First-principles data

According to r2SCAN shifted to the HSE06 gap, Ba3MgPu2O9 [P-3m1, #164] has a n(0) of 2.08, a high-frequency dielectric constant ε∞ of 4.33, a refractive index at 589 nm of 2.15, an optical anisotropy Δn in the long-wavelength limit of 0.037, a birefringence value (Δn) at λ = 589 nm of 0.045 and a νd of 20.